DFT results

r2SCAN meta-GGA predicts that Cs2SO4 [Fddd] has a volumetric mass density of 3.89 g/cm3, an E_compound − E_competing phases of 61 meV per atom and a cohesive energy of 4.22 eV per atom. When Cs2SO4 (Pnma) is measured, the density is 4.24 g/cm³ (288 to 298 K).
r2SCAN meta-GGA gives cubic Ho₇In [Fm3̄m] a volumetric mass density of 8.81 g/cm3 and a DOS at the Fermi level of 0.56 per eV per atom.
r2SCAN meta-GGA predicts that MgZn2-type Na₂Ba has a volumetric mass density of 2.15 g/cm3, an E_compound − E_competing phases of -4 meV per atom, a cohesive energy of 1.42 eV per atom and a DOS at the Fermi level of 0.70 per eV per atom.
r2SCAN+rVV10 gives monoclinic Ti₃O₅ [C2/m] a volumetric mass density of 4.40 g/cm3, an E_compound − E_competing phases of 30 meV per atom, a cohesive energy of 6.89 eV per atom and a DOS at the Fermi level of 0.36 per eV per atom. In experiments on Ti3O5 (monoclinic, C2/m), the density is 4.24 g/cm³ (theoretical density) and the cohesive energy is 6.5978 eV per atom (0 K).
r2SCAN+rVV10 gives NiAs-type ScTe [P6₃/mmc] a volumetric mass density of 5.66 g/cm3, an E_compound − E_competing phases of -16 meV per atom, a cohesive energy of 4.72 eV per atom and a DOS at the Fermi level of 0.68 per eV per atom. In the lab, it shows a density of 5.65 g/cm³ (hexagonal, 298 K).
r2SCAN meta-GGA predicts that hexagonal Hf₃Ru₂RhSn₃ [P6̄2m] has a volumetric mass density of 11.99 g/cm3, an E_compound − E_competing phases of 10 meV per atom, a cohesive energy of 5.86 eV per atom and a DOS at the Fermi level of 0.26 per eV per atom.
r2SCAN meta-GGA gives orthorhombic CsAc₂CuTeS₃ [Cmcm] a volumetric mass density of 5.58 g/cm3, an E_compound − E_competing phases of 40 meV per atom and a cohesive energy of 4.66 eV per atom.
optB86b-vdW gives triclinic NaNbBr₄Cl₄ [P1] (treated as non-magnetic) a volumetric mass density of 3.41 g/cm3.
r2SCAN meta-GGA gives tetragonal Mg₂Pd₅CdPb₂ [I4/m] a volumetric mass density of 10.47 g/cm3, an E_compound − E_competing phases of 42 meV per atom, a cohesive energy of 3.52 eV per atom and a DOS at the Fermi level of 0.39 per eV per atom.
r2SCAN meta-GGA gives monoclinic PbPO₃F [Cc] a volumetric mass density of 5.91 g/cm3 and a cohesive energy of 4.90 eV per atom.
r2SCAN+rVV10 predicts that LaBi3S6 [Pmn21] has a volumetric mass density of 6.37 g/cm3, an E_compound − E_competing phases of 10 meV per atom and a cohesive energy of 4.00 eV per atom.
r2SCAN+rVV10 gives cubic CsYbBr₃ [Pm3̄m] a volumetric mass density of 5.02 g/cm3, an E_compound − E_competing phases of -27 meV per atom and a cohesive energy of 3.67 eV per atom.
r2SCAN meta-GGA predicts that Na2InO2F [P-3m1] has a volumetric mass density of 4.77 g/cm3, an E_compound − E_competing phases of 0 meV per atom and a cohesive energy of 4.09 eV per atom.
r2SCAN meta-GGA gives cubic LuZn₂In [Fm3̄m] a volumetric mass density of 9.15 g/cm3, an E_compound − E_competing phases of 152 meV per atom, a cohesive energy of 2.67 eV per atom and a DOS at the Fermi level of 0.19 per eV per atom.
r2SCAN meta-GGA predicts that hexagonal PrYCl₆ [P6̄] has a volumetric mass density of 3.66 g/cm3 and an E_compound − E_competing phases of 17 meV per atom.
DFT (PBE) gives orthorhombic Th₃Ga [Cmcm] a volumetric mass density of 10.75 g/cm3, an E_compound − E_competing phases of 96 meV per atom, a cohesive energy of 5.55 eV per atom and a DOS at the Fermi level of 1.30 per eV per atom.
r2SCAN meta-GGA predicts that hexagonal InTaS₂ [P6̄m2] has a volumetric mass density of 7.14 g/cm3, an E_compound − E_competing phases of -36 meV per atom, a cohesive energy of 5.07 eV per atom and a DOS at the Fermi level of 0.34 per eV per atom.
r2SCAN meta-GGA predicts that cubic Th₃P₄ [I4̄3d] has a volumetric mass density of 8.35 g/cm3, an E_compound − E_competing phases of -97 meV per atom and a cohesive energy of 6.11 eV per atom. In the lab, it shows a density of 8.56 g/cm³.
r2SCAN+rVV10 predicts that tetragonal PdInGaTe₄ [I4̄] has a volumetric mass density of 6.20 g/cm3, an E_compound − E_competing phases of 49 meV per atom and a cohesive energy of 3.24 eV per atom.
r2SCAN meta-GGA gives orthorhombic CaIrGe₂ [Immm] a volumetric mass density of 8.11 g/cm3, an E_compound − E_competing phases of 23 meV per atom, a cohesive energy of 4.89 eV per atom and a DOS at the Fermi level of 0.52 per eV per atom.
r2SCAN+U gives trigonal Na₂LiCoF₆ [P3̄1m] a volumetric mass density of 3.04 g/cm3 and an E_compound − E_competing phases of 75 meV per atom.
r2SCAN meta-GGA predicts that YSnGe [Cmcm] has a volumetric mass density of 6.50 g/cm3, an E_compound − E_competing phases of -11 meV per atom, a cohesive energy of 4.43 eV per atom and a DOS at the Fermi level of 0.40 per eV per atom.
r2SCAN meta-GGA predicts that Mo3O9·H2O [P1] has a volumetric mass density of 4.15 g/cm3, an E_compound − E_competing phases of 4 meV per atom and a cohesive energy of 5.19 eV per atom.
r2SCAN meta-GGA predicts that rhombohedral CaYO(BO₃) [R32] has a volumetric mass density of 4.00 g/cm3 and a cohesive energy of 6.71 eV per atom.